First-principles data

| crystal | system | method | spin-up minus spin-down p occupation in the atom's PAW sphere [electrons] |
|---|---|---|---|
| low quartz (silicon dioxide) | complex of an Al dopant on a Si site and interstitial F, charge -1, spin 1/2, about C1 symmetry, nucleus: O with 1 Si at 1.70 Å and 1 Al at 1.83 Å, with the most spin | HSE06 | 0.613 |